{"compound": "a bilayer of BiTeCl (Te-Bi-Cl from the bottom) on BiTeCl (Cl-Bi-Te from the bottom) in AcB BcA stacking", "system": "sites lettered from the bottom, anions in capitals", "method": "optB86b-vdW", "remark": "not checked against measurements; sensitive to the choice of valence shells", "energy relative to AcB CaB stacking [meV per unit cell]": 109.90, "perpendicular distance between facing atomic planes of neighbouring layers [Å]": 4.008}